## ordered Ga₀.₅Al₀.₅Te [P6̄m2]
HSE06 hybrid DFT results
theoretical band gap Eg: 1.26 eV